Si, Cl_i–Se_Si, spin-1/2 center with charge 0, near-Cs symmetry by PBEsol on HSE06 geometries (remark: probably depends on the cell's size; sensitive to the k-mesh) => summed spin population Σρ(Cl) 0.02 electrons, summed spin population Σρ(Se) 0.04 electrons, summed spin population Σρ(Si) 0.95 electrons
monoclinic ZrO2 (space group P2_1/c, No. 14), Ga_Zr–Cl_O, S = 1/2 center of charge -1 and roughly C1 symmetry, on the O site coordinated by 3 Zr at 2.09 Å on average by r²SCAN on HSE06 geometries (remark: this charge is never the stable one) => summed spin population Σρ(Cl) 0.01 electrons, summed spin population Σρ(Ga) 0.00 electrons, summed spin population Σρ(O) 0.29 electrons, summed spin population Σρ(Zr) 0.70 electrons